| Compound | Symmetry | System | Theory | Remark | n$_{defect}$ for a 10% reduction in κ$_L$ at 300 K [cm^-3] | n$_{defect}$ for a 50% reduction in κ$_L$ at 300 K [cm^-3] |
|---|---|---|---|---|---|---|
| wurtzite aluminum nitride | - | Al-site Ir, charge -1, 3 unpaired electrons, no free-carrier scattering, averaged over directions | PBEsol (partly with r2SCAN force constants) + T-matrix and Boltzmann transport | the same calculation in r2SCAN missed its lab check on dopants that give free carriers; the defect's scattering is probably a little low; leaves out scattering by the defect's spin or reorientation | 2e+18 | 4e+19 |
| cubic boron arsenide | F$\bar{4}$3m | B-site Ti, charge -1, 2 unpaired electrons, Ti relaxed off the site, like an interstitial beside a vacancy, no free-carrier scattering | PBEsol (partly with r2SCAN force constants) + T-matrix and Boltzmann transport | the same calculation in r2SCAN missed its lab check on dopants that give free carriers; leaves out scattering by the defect's spin or reorientation; from a small supercell, whose images affect the defect strongly; sensitive to a small gap between the defect's levels | 2.3e+17 | 2.4e+18 |
| 4H-SiC | P63mc | Li on C's site, 4H polytype, quasi-cubic (k) C site, charge +1, Li relaxed off the site, like an interstitial beside a vacancy, no free-carrier scattering, averaged over directions | r2SCAN + T-matrix and Boltzmann transport | this method missed its lab check on dopants that give free carriers; the defect's scattering is probably a little low | 2e+18 | 3.3e+19 |
| wurtzite zinc oxide | P6$_3$mc | O-site Br, charge +1, no free-carrier scattering, averaged over directions | PBEsol (partly with r2SCAN force constants) + T-matrix and Boltzmann transport | the same calculation in r2SCAN missed its lab check on dopants that give free carriers; the defect's scattering is probably a little low | 1.1e+19 | 2.2e+20 |